crystal  symmetry  theory  remark  r2SCAN activation energy for H$_{2}$O dissociation from the gas phase [eV]
Ti$_{3}$InN$_{2}$(10$\bar{1}$0) surface  P6$_{3}$/mmc  r²SCAN  on (10−10), with the saddle 0.35 eV below the gas  0.00